Simulation summary

| Formula | Space group | Case | Theory | Result |
|---|---|---|---|---|
| Al₂Fe₃Cr | Cmmm | (021)-oriented surface, top layer a half-occupied layer of Al, then Fe | r²SCAN | scalar surface stress ½ Tr f (positive if tensile) 1.3 N/m |
| AgCSO3F3 | R-3 | (10-11) surface, ending in F over O (out of AgO), F, C (out of CF), S, O, F (out of CF), O, Ag (out of AgO) and F, from the bulk band edges | HSE | valence band maximum below the vacuum level 9.36 eV |